DFT results

an isolated pair of neutral Rb and Ru atoms, lowest electronic state found by scalar-relativistic r2SCAN → ΔE from the lowest to the next-lowest electronic configuration found at R = 0.35 Å 0.36 eV, ΔE from the lowest to the next-lowest electronic configuration found at R = 1.1 Å 0.26 eV, ΔE from the lowest to the next-lowest electronic configuration found at R = 1.2 Å 0.97 eV, ΔE from the lowest to the next-lowest electronic configuration found at R = 1.3 Å 0.72 eV, ΔE from the lowest to the next-lowest electronic configuration found at R = 1.4 Å 0.07 eV, ΔE from the lowest to the next-lowest electronic configuration found at R = 1.5 Å 0.38 eV